When CuLu₃O₅ (Pm, #6) is calculated with DFT-r2SCAN, the net moment is 0.0 μB/atom.
We ran DFT-r2SCAN on HfZn₃ (R3̄m, #166) and found that its density is 9.73 g/cm³, its cohesive energy is 2.91 eV/atom and its states at Fermi level is 0.539 per eV per atom.
We ran DFT-PBEsol on B₁₆Rh₉Sc₅Y₄Zr₂ (P6/mmm, #191) and found that its volume is 12 Å³/atom.
When Fe₂GaGe₈Mg₁₁Mn₇O₄₀Rh (R3m, #160) is calculated with r2SCAN+U, the net moment is 0.0 μB/atom.
We ran DFT-HSE06 on BiO₄Ru (Pna2₁, #33) and found that its theoretical least direct gap is 1.66 eV.
We ran DFT-r2SCAN on B₃Ba₂ClO₉Sr₃ (C222₁, #20) and found that its volume is 16 Å³/atom.
We ran DFT-r2SCAN on the (1 1 0) surface plane of AgInS₄Zn₂ (I4̄2m, #121) and found that its surface energy is 0.5 J/m2.
We ran DFT-r2SCAN on the (1 0 1) surface plane of HMnTi (P4/mmm, #123) and found that its work function is 4.4 eV.